DFT results

| crystal | space group | system | theory | remark | result |
|---|---|---|---|---|---|
| ScRuNiSi2 | I-4m2 | - | PBEsol | - | min. optical phonon freq. at Γ (imag. as negative) 164.2 cm⁻¹ |
| CdHg2ZnS4 | P3m1 | - | HSE06 | - | calculated widest gap in the density of states around E_F 1.143 eV; calculated HOMO-LUMO gap 1.143 eV |
| Y4ScAu5 | P4/mmm | - | HISS | - | calculated band-gap energy 0.00 eV |
| Ta4AlS8 | I-4m2 | neutral S monovacancy (3-fold site), 26-atom host supercell | HSE06 | - | N(E) within ~0.4 eV of E_F 0.231 states/eV per atom |
| HfIn7Bi8 | C2 | two dopants in close proximity | PET-OMAD-S (machine-learned potential) | - | pair binding energy (negative = bound) -0.404 eV |
| Y3CuAl3Ge2 (10-10) surface | P-62m | 18.1-Å-thick slab | LDA | doubtful: it includes the strain energy of another functional's geometry | specific surface energy 1.37 J/m^2 |
| WMo3Ge5Si3 | P4mm | neutral W monovacancy, 48-atom host supercell | r²SCAN | - | N(E) within ~0.4 eV of E_F 0.204 states/eV per atom |
| Ge3C2 | Imm2 | - | r²SCAN | - | calculated band-gap energy 0.00 eV |